r2SCAN meta-GGA predicts that the (0001) surface plane of Pd3Ca2Ge (R-3m, rhombohedral) (half a layer of Ge termination above Ca) has a work function of 2.74 eV.
r2SCAN meta-GGA gives the (1 0 0) surface plane of WY3B7 (Cmcm, orthorhombic) (WY3B7 termination above WY3B7) a work function of 3.93 eV.
r2SCAN+rVV10 gives the (01-12) surface plane of Sn3CrSe6 (R3, rhombohedral) (Se termination above Se and Sn) a work function of 5.03 eV.
r2SCAN meta-GGA gives the (1 0 0) surface plane of FeMnVSi (F-43m, cubic) (VSi termination above MnFe) a work function of 3.84 eV.
r2SCAN meta-GGA predicts that the (1 0 1) surface plane of Nb2Sr3O7 (I4/mmm, tetragonal) (O termination above Sr and O) has a work function of 1.93 eV.
r2SCAN meta-GGA gives the (0 0 1) surface plane of Zn4RuY2 (P4/nmm, tetragonal) (Y termination above 4 Zn) a work function of 3.86 eV.
r2SCAN meta-GGA gives the (1 1 0) surface plane of In3Mg5 (Fmmm, orthorhombic) (In3Mg5 termination above In3Mg5) a work function of 3.78 eV.
r2SCAN meta-GGA predicts that the (111) surface of MgIrPdSn (F-43m) (ending in Pd over Sn) has a work function of 4.38 eV.
r2SCAN meta-GGA predicts that the (10-10) surface of YMgZn (P-62m) (ending in Zn over Y) has a work function of 3.69 eV.
r2SCAN meta-GGA predicts that the (110) surface of Ti6ZnBi (Pm-3) (ending in 2 Ti over 2 Ti and 2 Ti) has a work function of 3.37 eV.
r2SCAN+rVV10 gives the (1 0 0) surface plane of In9Ba19N9 (C2/m, monoclinic) (Ba termination above In) a work function of 2.28 eV.
r2SCAN meta-GGA predicts that the (1 1 1) surface plane of B2 RhHo (Ho termination above Rh) has a work function of 2.64 eV.
r2SCAN meta-GGA gives the (1 1 0) surface plane of AuY (Cmcm, orthorhombic) (Y termination above Au) a work function of 2.65 eV.
r2SCAN meta-GGA gives the (1 0 3) surface plane of ThCr2Si2-type Co2PrP2 (Co termination above P) a work function of 3.79 eV.
r2SCAN meta-GGA predicts that the (0 0 1) surface plane of Ni4La3P4O2 (I4/mmm, tetragonal) (La termination above 2 O) has a work function of 3.34 eV.
r2SCAN meta-GGA gives the (111) surface of Li2AgSn (F-43m) (ending in half a plane of Li over Li and Sn) a work function of 2.92 eV.
r2SCAN meta-GGA gives the (0001) surface plane of MoB3 (molybdenum triboride) (R-3m, rhombohedral) (Mo termination above 3 B) a work function of 3.91 eV.
r2SCAN meta-GGA predicts that the (1 2 1) surface plane of Au4La3Ge4 (Immm, orthorhombic) (Au termination above Ge) has a work function of 3.73 eV.
r2SCAN meta-GGA gives the (1 0 1) surface plane of CuZr4P (P4/mcc, tetragonal) (2 Zr termination above CuP) a work function of 3.43 eV.
r2SCAN meta-GGA gives the (1 0 0) surface plane of Mo5TiSi2 (P-4m2, tetragonal) (TiMoSi termination above Mo) a work function of 4.15 eV.
r2SCAN meta-GGA predicts that the (1 0 -1) surface plane of WAs2 (tungsten diarsenide) (C2/m, monoclinic) (As termination above As and W) has a work function of 5.09 eV.
r2SCAN meta-GGA predicts that the (1 1 2) surface plane of GaIr2LaSi (P4/nmm, tetragonal) (Si termination above Ir) has a work function of 3.85 eV.
r2SCAN meta-GGA gives the (1 0 0) surface plane of Nb4O5 (P4_2/nmc, tetragonal) (NbO2 termination above Nb2O) a work function of 4.11 eV.
r2SCAN meta-GGA predicts that the (0 0 1) surface plane of In3MgSr (I-4m2, tetragonal) (Sr termination above In) has a work function of 2.47 eV.
r2SCAN meta-GGA predicts that the (1 1 0) surface plane of In6Y11Ge4 (I4/mmm, tetragonal) (Y4In termination above Y5Ge2) has a work function of 3.23 eV.
r2SCAN meta-GGA predicts that the (1 1 0) surface plane of spinel Cr2CuSe4 (half a layer of Se termination above CuCrSe2) has a work function of 5.69 eV.
r2SCAN meta-GGA predicts that the (11-20) surface plane of Mn3La11C18 (R-3, rhombohedral) (half a layer of La termination above 3 C) has a work function of 2.35 eV.
r2SCAN meta-GGA gives the (10-10) surface of LaCu2 (P6/mmm) (ending in Cu over La) a work function of 4.00 eV.
r2SCAN meta-GGA predicts that the (100) surface of TbZn (Pm-3m) (ending in Tb over Zn) has a work function of 3.20 eV.
r2SCAN meta-GGA predicts that the (1 0 0) surface plane of Cu4KS3 (P4/mmm, tetragonal) (half a layer of Cu2S2 termination above KCu2S) has a work function of 5.16 eV.
r2SCAN meta-GGA predicts that the (10-11) surface of Zr5Ga3 (P63/mcm) (ending in 2 Zr over Ga) has a work function of 3.44 eV.
r2SCAN meta-GGA predicts that the (2 1 0) surface plane of PdZrSi (Pnma, orthorhombic) (Si termination above Zr) has a work function of 4.27 eV.